Computed values

ordered In0.5Ga0.5YN2 [P-42m] was studied in PBEsol, where its formation energy per atom equals -1.0 eV/atom.
Li4In3CoO8 [C2/m] was studied in PBE+U, where its formation energy per atom equals -2.0 eV/atom.
Within PBE, AuPd2PtZn4 [Pmmm] is found to have a formation energy per atom of -0.5 eV/atom.
Within PBE, Rb2LiVS4 [Fddd] (remark: doubtful: it includes the strain energy of another functional's geometry) is found to have a formation energy per atom of -1.2 eV/atom.
ordered Sn0.125Si0.875C [P3m1] was studied in SevenNet-0 (machine-learned potential), where its formation energy per atom equals -0.1 eV/atom.
Within PBEsol, MoO6ReSr2 [Fm-3m] is found to have a formation energy per atom of -2.3 eV/atom.
η2-AlCu (initial symmetry P-1) was studied in PBE+D3(BJ) (remark: doubtful: it includes the strain energy of another functional's geometry), where its formation energy per atom equals -0.2 eV/atom. Experiment gives it a formation enthalpy of -39.9 kJ/mol, or -0.207 eV/atom (η2).
HfS6Zr2 [P-3m1] was studied in LDA (remark: doubtful: it includes the strain energy of another functional's geometry), where its formation energy per atom equals -1.5 eV/atom.
Within PBE, ordered Ga0.5Al0.5As [F-43m] (remark: doubtful: it includes the strain energy of another functional's geometry) is found to have a formation energy per atom of -0.4 eV/atom.
ordered AlTe0.5Se0.5 [R3m] was studied in r2SCAN+D3(BJ), where its formation energy per atom equals -0.6 eV/atom.
CrVO4-type O4PV was studied in WC (remark: not the ground state; doubtful: it includes the strain energy of another functional's geometry), where its formation energy per atom equals -2.3 eV/atom.
Within PBE+D2, CuI [P-3m1] is found to have a formation energy per atom of -0.3 eV/atom. Measurements on CuI (F-43m) find a formation enthalpy of -67.8 kJ/mol (298.15 K).
Within PBEsol, ordered Ga0.5Al1.5O3 [R-3] (ordered, space group R-3, 12% unlike pairs) (remark: doubtful: it includes the strain energy of another functional's geometry) is found to have a formation energy per atom of -2.8 eV/atom.
Within PBE+D3(BJ), S4SbV [P3m1] is found to have a formation energy per atom of -0.5 eV/atom.
A nanosheet of InSSbTe2 was studied in PET-OMat-S (machine-learned potential), where its formation energy per atom equals -0.2 eV/atom.
BiLa2O6Ti [R3] was studied in MACE-MPA-0+D3(BJ) (machine-learned potential), where its formation energy per atom equals -3.0 eV/atom.
Within PBE, Fe5Sc [P6/mmm] is found to have a formation energy per atom of -0.1 eV/atom.
CaCd2 [P6/mmm] was studied in PBE, where its formation energy per atom equals -0.3 eV/atom.
Within RPBE, AuGe2Ru [Pmn21] (remark: doubtful: it includes the strain energy of another functional's geometry) is found to have a formation energy per atom of 0.0 eV/atom.
Ag6Cl8Mg [Fm-3m] was studied in WC (remark: doubtful: it includes the strain energy of another functional's geometry), where its formation energy per atom equals -0.7 eV/atom.
Within SevenNet-0 (machine-learned potential), CrN3NbZr [Imm2] is found to have a formation energy per atom of -1.0 eV/atom.
Within SevenNet-l3i5 (machine-learned potential), CdGdHgPt [F-43m] is found to have a formation energy per atom of -0.6 eV/atom.
Within PET-OMat-S (machine-learned potential), Ga5Li18Si3 [P3m1] is found to have a formation energy per atom of -0.2 eV/atom.
Within PET-OMat-S (machine-learned potential), AlAuC2Mn6 [P4/mmm] is found to have a formation energy per atom of -0.2 eV/atom.
Within revPBE, ordered Hg0.5Mg0.5CO3 [R-3] (remark: doubtful: it includes the strain energy of another functional's geometry) is found to have a formation energy per atom of -1.4 eV/atom.
HfS4W [P-4m2] was studied in PBEsol, where its formation energy per atom equals -0.7 eV/atom.
Within PET-OMat-S (machine-learned potential), InN7Sc3Y3 [R3m] is found to have a formation energy per atom of -1.5 eV/atom.
VSi4C5 [R3m] was studied in PET-OMat-S (machine-learned potential), where its formation energy per atom equals -0.1 eV/atom.
Within LDA, N3NbTi2 [C2/m] is found to have a formation energy per atom of -1.9 eV/atom.
ordered W0.5Mo0.5Se2 [P3m1] was studied in rVV10, where its formation energy per atom equals -0.3 eV/atom.
CoAu2InSb [P3m1] was studied in PBE, where its formation energy per atom equals 0.2 eV/atom.
Within PBE, LuO7ScSi2 [C2] is found to have a formation energy per atom of -3.2 eV/atom.